Q: What does r2SCAN, of the electrons alone, at long wavelengths give for Li2SrGeTe4 [I-42m]?
A: The birefringence is 0.066 and the refractive index is 2.598.